Calculated properties

At the harmonic transition-state theory on optB88-vdW//rev-vdW-DF2 level, the elementary step H2O2_ad → 2 OH_ad on Rh(111) with a Cl precoverage of 6.0 × 10¹⁴ atoms/cm² (1.01 nm² cell) (remark: the same calculation in rev-vdW-DF2 missed its lab check on clean surfaces' barriers; an adsorbed state may be short-lived; the saddle has no imaginary mode on a rigid slab; the saddle is mainly another motion than the bond's breaking) shows a log10 of the forward rate constant in s⁻¹ (200 °C) of 10.5, a log10 of the forward rate constant in s⁻¹ (300 °C) of 10.6 and a log10 of the forward rate constant in s⁻¹ (400 °C) of 10.7.

According to harmonic transition-state theory on rev-vdW-DF2, the decomposition of surface-bound N2H4 to surface-bound NH2NH and H on Ru(0001) with 11.8 coadsorbed F atoms per nm² (1.02 nm² cell) (remark: this method missed its lab check on clean surfaces' barriers; the barrier may be too high, as the path starts above the reactants' lowest state) has a log10 of the forward rate constant in s⁻¹ (200 °C) of -9.4, a log10 of the forward rate constant in s⁻¹ (300 °C) of -5.4, a log10 of the forward rate constant in s⁻¹ (400 °C) of -2.5 and a log10 of the backward rate constant in s⁻¹ (300 °C, per site at unit coverages) of 2.3.

According to harmonic transition-state theory on rev-vdW-DF2, SiH2Cl2(ads) → SiHCl2(ads) + H(ads) on Si-terminated PtSi(011), axes b < a < c, at an F precoverage of 5.1 nm⁻² (1.58 nm² cell) (remark: this method missed its lab check on clean surfaces' barriers) has a log10 of the forward rate constant in s⁻¹ (200 °C) of 6.8, a log10 of the forward rate constant in s⁻¹ (300 °C) of 7.6, a log10 of the forward rate constant in s⁻¹ (400 °C) of 8.2 and a log10 of the backward rate constant in s⁻¹ (300 °C, per site at unit coverages) of 8.5.

At the harmonic transition-state theory on rev-vdW-DF2 level, the reaction IrCp(CO)2* → Ir(cyclo[CCHCHCHCH])(CO)2* + H* on Ir(111) precovered with 5.6 NH per nm² (1.61 nm² cell) (remark: this method missed its lab check on clean surfaces' barriers; the layer rearranges into a lower form than its reference; the layer has a lower arrangement that the search missed; counts from the reactant's rearranged layer; the top may be too high, as its layer is in a higher form than the reactant's; the search may have missed a lower arrangement of the layer; may be too fast, as any rise to the separated fragments isn't counted) shows a log10 of the forward rate constant in s⁻¹ (200 °C) of -0.5, a log10 of the forward rate constant in s⁻¹ (300 °C) of 1.8 and a log10 of the forward rate constant in s⁻¹ (400 °C) of 3.5.

According to harmonic transition-state theory on optB88-vdW//rev-vdW-DF2, the reaction Cu(CH3N(CH3)CH2C(CH3)O)(dmap)* → Cu(dmap)* + CH3N(CH3)CH2C(CH3)O* on Al/Cu-terminated η2-CuAl(001) (axes b < c < a) (dmap: 1-dimethylamino-2-propoxide) (remark: the same calculation in rev-vdW-DF2 missed its lab check on barriers; the saddle has no imaginary mode on a rigid slab) has a log10 of the forward rate constant in s⁻¹ (200 °C) of 3.9, a log10 of the forward rate constant in s⁻¹ (300 °C) of 5.4, a log10 of the forward rate constant in s⁻¹ (400 °C) of 6.5 and a log10 of the backward rate constant in s⁻¹ (300 °C, per site at unit coverages) of -4.6.

At the harmonic transition-state theory on optB88-vdW//rev-vdW-DF2 level, the reaction ScI3* + Si* → ScI2* + SiI* on Sc/Si-terminated ScSi(010) (axes c < a < b) (remark: the same calculation in rev-vdW-DF2 missed its lab check on barriers; no saddle, and the path may rise further) shows a log10 of the forward rate constant in s⁻¹ (200 °C, per site at unit coverages) of -6.1, a log10 of the forward rate constant in s⁻¹ (300 °C, per site at unit coverages) of -2.9, a log10 of the forward rate constant in s⁻¹ (400 °C, per site at unit coverages) of -0.6 and a log10 of the backward rate constant in s⁻¹ (300 °C, per site at unit coverages) of 9.6.

According to harmonic transition-state theory on rev-vdW-DF2, the reaction Ni(acac)2* + H* → Ni(acac)* + Hacac* on Al/Ni-terminated NiAl(110) precovered with 11.0 H per nm² (1.64 nm² cell, Hacac: acetylacetone (enol), acac: acetylacetonate) (remark: this method missed its lab check on clean surfaces' barriers; a lower path, on which other bonds change too, may exist; only an estimate, as no saddle converged; may be too fast, as any rise to the separated fragments isn't counted) has a log10 of the forward rate constant in s⁻¹ (200 °C, per site at unit coverages) of 3.4, a log10 of the forward rate constant in s⁻¹ (300 °C, per site at unit coverages) of 5.3 and a log10 of the forward rate constant in s⁻¹ (400 °C, per site at unit coverages) of 6.6.

According to harmonic transition-state theory on RPBE//rev-vdW-DF2, the reaction Ta(NH2)I5* → Ta(NH2)I4* + I* on N-terminated ε-TaN(10-11) (remark: no saddle, as the path falls straight to the products) has a log10 of the forward rate constant in s⁻¹ (200 °C) of 12.3, a log10 of the forward rate constant in s⁻¹ (300 °C) of 12.3, a log10 of the forward rate constant in s⁻¹ (400 °C) of 12.3 and a log10 of the backward rate constant in s⁻¹ (300 °C, per site at unit coverages) of -12.8.